Calculated properties

crystal  space group  theory  result
RhCo6Ni  Pm  PET-OMat-S (machine-learned potential)  bulk modulus B0 153 GPa
PtPdSi2  No. 9  PET-MAD-S 1.6 (machine-learned potential)  transverse sound velocity vt of the polycrystalline aggregate 2.676 km s⁻¹; Debye temperature from elastic constants 362.0 K